{"compound": "hydrogenated amorphous silicon carbide (SiC:H) with 42% H (modelled as Si40C44H60)", "system": "reaction Si-Si + H2O → Si-OH + H-Si of one molecule with one Si-Si bond, mean over 3 typical bonds", "method": "PBE0-D3(BJ) on r²SCAN+rVV10 geometries", "remark": "the same calculation in r2SCAN+rVV10 missed its lab check on reaction energies; the glass is a bond-switching model; many such bonds gave no path", "reaction energy ΔE referenced to the isolated molecule and the bare glass, negative if favorable [eV]": 0.15}
{"compound": "bare Co(0001)", "system": "Cl atom (bonded to Mo) of intact adsorbed MoCl5, coverage 1.19 per nm²", "method": "r²SCAN ΔSCF on r²SCAN+rVV10 geometries", "remark": "not checked against measurements; at best metastable, as a reacted form is lower", "Cl 2p3/2 initial-state shift vs. H-bound Cl in HCl(g), adsorbate-free surface work function added [eV]": -0.85}
{"compound": "diamond cubic silicon", "system": "interstitial arsenic, in the energetically most favorable arrangement on its migration route", "method": "r2SCAN", "remark": "this method missed its lab check", "trace of the relaxation volume tensor for q = -1, E_F at the VBM [Å³]": 18.3, "relaxation volume in charge state -1 with the Fermi level at the conduction band minimum [Å³]": 21.1}
{"compound": "Si at the Σ13 (31-40)[0001] STGB in hcp Ru", "system": "ground-state solute position, one solute per 0.83 nm² of boundary", "method": "r2SCAN", "shortest Si-Ru distance from the solute [Å]": 2.38, "Bader charge of the Si solute [e]": 0.52, "Voronoi volume V_V of solute Si [Å³]": 13.2}
{"compound": "H-covered AlN(0001) with a 2×2 N-adatom reconstruction", "system": "reaction SiH4(g) + H* → SiH3* + H2(g) (exchange with a surface group; the molecule's H atom bonds to the surface group's H atom, and the rest of the molecule stays on the surface) at a surface N adatom, 1.00 nm² supercell", "method": "RPBE//r²SCAN+rVV10", "remark": "not checked against measurements", "pre-reaction adsorption energy, negative when bound [eV]": 0.11}
{"compound": "MoSi2", "space_group": "I4/mmm", "system": "C11b structure, in uniaxial strain normal to (001), lateral lattice held", "method": "r2SCAN", "interatomic distance of the most elongated Mo-Si neighbor pair at 0% strain in tension [Å]": 2.621, "interatomic distance of the most elongated Mo-Si neighbor pair at 1.2% strain in tension [Å]": 2.655, "interatomic distance of the most elongated Mo-Si neighbor pair at 3% strain in tension [Å]": 2.706, "interatomic distance of the most elongated Mo-Si neighbor pair at 6% strain in tension [Å]": 2.798, "interatomic distance of the most elongated Mo-Si neighbor pair at 9% strain in tension [Å]": 2.895}
{"compound": "rhodium metal", "space_group": "Fm-3m", "system": "1/2⟨110⟩ edge dislocation with an F interstitial, b = 1/2⟨110⟩, line direction ⟨112⟩, slip plane (111), defect spacing of 9.3 Å along the line", "method": "PBEsol", "F nearest-neighbour distance in bulk [Å]": 1.98, "net charge on the fluorine atom from Löwdin population analysis, in the bulk [e]": -0.39}
{"compound": "gaseous GaFI2", "system": "name: fluorodiiodogallium", "method": "B2GP-PLYP-D3(BJ)//ωB97X-D3(BJ)", "remark": "not checked against measurements; probably a little low, as the bonds to iodine come out too short", "vertical electron affinity [eV]": 0.71, "vertical detachment energy (VDE) of the anion [eV]": 2.96}
{"compound": "a-InGaZnO4", "system": "In atom (neighbours O at 2.08, 2.11, 2.20, 2.24, 2.25 and 2.41 Å; nearest metal Zn at 2.99 Å; 4.59 Å from the defect) at an O vacancy (charge +1; the missing O was bonded to 2 Ga and 1 Zn; nearest metals Ga at 1.7 Å, Zn at 1.9 Å, In at 2.8 Å, Ga at 2.8 Å and In at 3.4 Å)", "method": "LAK on r²SCAN geometries", "remark": "a learned potential made the glass; this form is never the stable one in HSE06", "s-projected atomic spin population (PAW sphere) [electrons]": 0.004, "n_p↑ − n_p↓ within the atomic PAW sphere [electrons]": 0.002, "atomic d spin population ρ_d within the PAW radius [electrons]": 0.001}
{"compound": "gaseous Ta(NtBu)H2⁻", "system": "triplet, anion of: (tert-butylimido)dihydridotantalum", "method": "ωB97X-D3(BJ)", "remark": "a ground state's spin is unsure", "Ta-N internuclear distance [Å]": 1.808, "distance from the tantalum centre to a ligand hydrogen atom [Å]": 1.898, "H–Ta–H angle [°]": 122, "θ_H-Ta-N [°]": 119}
{"compound": "wurtzite gallium nitride", "system": "phosphorus replacing nitrogen next to arsenic replacing nitrogen, charge +2, atom: P with 4 Ga at 2.26 to 2.48 Å and 1 As at 2.46 Å, part of the defect", "method": "r²SCAN ΔSCF", "remark": "such values missed their lab check, which had only other elements", "P 2p BE shift due to initial-state effects, relative to the P-on-Ga defect at q = +2 [eV]": -3.32}
{"compound": "the gas-phase dissociative electron attachment e⁻ + Mo(PMe3) → Mo⁻ + PMe3", "method": "CCSD(T)//ωB97X-D3(BJ)", "remark": "not checked against measurements; a ground state's spin is unsure", "reaction threshold energy from thermochemistry at 0 K [eV]": -0.27}